DFT-LDA run on Ag2TlInI4 in I422, No. 97 (remark: doubtful: it includes the strain energy of another functional's geometry) finished: energy of mixing from AgTlI2 and AgInI2 in the I4/mcm structure = 0.221 meV/atom